Formula, Space group, System, Theory, Volume [A^3/atom]
TiNbGe4 (titanium niobium germanide), F222, -4.5% biaxial strain in the (001) plane, PBEsol, 15.2